Compound & Method & Magnitude of the barrier-layer strain ε$_{b}$ [%] \\
\hline
cation-first junction between Ga$_{2}$AsSb and underlying GaInAs$_{2}$ held at +0.6% strain & PBEsol & 0.386 \\
cation-first junction between Al$_{3}$GaSb$_{4}$ and underlying GaSb held at +0.9% strain & PBEsol & 0.334 \\
cation-first junction between MgCdTe$_{2}$ and underlying InAs held at +0% strain & PBEsol & 5.84 \\
cation-first junction between AlAs and underlying Ga$_{3}$InAs$_{4}$ held at +1% strain & PBEsol & 2.63 \\
cation-first junction between Al$_{4}$AsSb$_{3}$ and underlying Ga$_{3}$InSb$_{4}$ held at +0% strain & PBEsol & 2.92 \\
Cd2STe on GaSb at +0% strain, cation first & PBEsol & 0.731 \\
Cd4S3Te on Ga3InAs3Sb at −1.5% strain, cation first & PBEsol & 3.34 \\
Ga$_{2}$AsSb on +2.5%-strained GaInAs$_{2}$ (cation first, with Ge–Ge pairs) & PBEsol & 2.28 \\
cation-first Mg$_{2}$Cd$_{2}$Se$_{3}$Te/In$_{2}$PAs heterojunction with P–Zn pairs at −0.6% substrate strain & PBEsol & 2.88 \\
Al$_{3}$GaP$_{4}$-on-GaP stack (GaP strain +1.4%, anion-first sequence) & PBEsol & 0.954 \\
AlGaAs2 on SiGe3 at −1.2% strain, cation first & PBEsol & 2.12 \\
cation-first junction between GaP and underlying GaAs held at −1% strain & PBEsol & 3.04 \\
Ge7Sn on SiGe3 at −1.2% strain & PBEsol & 4.08 \\
CdS on GaAs at +0% strain, cation first & PBEsol & 2.82 \\
AlSb on +0%-strained GaSb (cation first, with Ge–Ge pairs) & PBEsol & 0.747 \\
cation-first Al$_{2}$GaInP$_{4}$ on +1.25% strained Si & PBEsol & 1.12 \\